First-principles data

[DFT (r2SCAN)] interstitial H near the interface of amorphous Al2O3 on amorphous Si3N4, 1.1 Å into the amorphous Si3N4 from interface 2, bonded to 1 O at charge +1, bonded to 1 Al + 1 Si at charge -1 (remark: one site in one model; shallow levels aren't counted; its depth differs with its charge): stable charge state at the a-Si3N4 VBM = 1 e, equilibrium charge state at EF = EC in a-Si3N4 = -1 e